Formula	Space group	System	Theory	Remark	Result
monoclinic HfO2	P21/c	Hg on Hf's site, in its lowest form at each charge	HSE06	not checked against measurements	minimum principal component of the elastic dipole tensor for q = 0 (positive = expansive) 6.3 eV; intermediate eigenvalue of the elastic dipole tensor in charge state 0 (positive for lattice expansion) 15.1 eV; elastic dipole tensor, max. principal value (q = 0, > 0 for expansion) 18.3 eV
4H-SiC	P63mc	P on C's site next to interstitial N, in its lowest form at each charge	DD-r²SCAN	the pair may not be bound; not checked against measurements	algebraically smallest eigenvalue of Pij, the elastic dipole tensor, in the +2 charge state with EF at the valence-band edge (positive if the crystal expands) 1.8 eV; intermediate principal component of the defect elastic dipole in charge state +2, Fermi energy at the valence-band maximum, positive for a defect that expands the host 29.4 eV; highest principal component of the elastic dipole tensor, P_max (charge state +2, Fermi level at the valence band maximum, positive for expansion of the host) 49.2 eV
C	Fd-3m	substitutional indium (In_C), in its lowest form at each charge	DD-r²SCAN	-	minimum principal component of the elastic dipole tensor for q = 0 (positive = expansive) 39.6 eV; intermediate eigenvalue of the elastic dipole tensor in charge state 0 (positive for lattice expansion) 51.3 eV; elastic dipole tensor, max. principal value (q = 0, > 0 for expansion) 51.3 eV
monoclinic Ga2O3	-	gallium-site indium (In_Ga), in its lowest form at each charge	HSE06	not checked against measurements	minimum principal component of the elastic dipole tensor for q = 0 (positive = expansive) 8.3 eV; intermediate eigenvalue of the elastic dipole tensor in charge state 0 (positive for lattice expansion) 9.8 eV; elastic dipole tensor, max. principal value (q = 0, > 0 for expansion) 11.1 eV
GaInO4Zn	P2/m	vacancy–tin complex (Va_In–Sn_In), with its cations ordered, in its lowest form at each charge	HSEsol	not checked against measurements	algebraically smallest eigenvalue of Pij, the elastic dipole tensor, in the -2 charge state with EF at the valence-band edge (positive if the crystal expands) -3.8 eV; intermediate principal component of the defect elastic dipole in charge state -2, Fermi energy at the valence-band maximum, positive for a defect that expands the host -1.3 eV; highest principal component of the elastic dipole tensor, P_max (charge state -2, Fermi level at the valence band maximum, positive for expansion of the host) -0.1 eV
AlN	-	nitrogen-site silicon (Si_N), in its lowest form at each charge	DD-r²SCAN	not checked against measurements	minimum principal component of the elastic dipole tensor for q = 0 (positive = expansive) 20.4 eV; intermediate eigenvalue of the elastic dipole tensor in charge state 0 (positive for lattice expansion) 26.1 eV; elastic dipole tensor, max. principal value (q = 0, > 0 for expansion) 27.4 eV
beta-N4Si3	-	silicon-site yttrium (Y_Si), in its lowest form at each charge	HSE06	the supercell may bias an open shell's anisotropy; not checked against measurements	algebraically smallest eigenvalue of Pij, the elastic dipole tensor, in the +1 charge state with EF at the valence-band edge (positive if the crystal expands) 2.4 eV; intermediate principal component of the defect elastic dipole in charge state +1, Fermi energy at the valence-band maximum, positive for a defect that expands the host 3.7 eV; highest principal component of the elastic dipole tensor, P_max (charge state +1, Fermi level at the valence band maximum, positive for expansion of the host) 31.9 eV
GaN	-	gallium-site palladium (Pd_Ga), in its lowest form at each charge	DD-r²SCAN	not checked against measurements	algebraically smallest eigenvalue of Pij, the elastic dipole tensor, in the -1 charge state with EF at the valence-band edge (positive if the crystal expands) 6.7 eV; intermediate principal component of the defect elastic dipole in charge state -1, Fermi energy at the valence-band maximum, positive for a defect that expands the host 8.8 eV; highest principal component of the elastic dipole tensor, P_max (charge state -1, Fermi level at the valence band maximum, positive for expansion of the host) 10.9 eV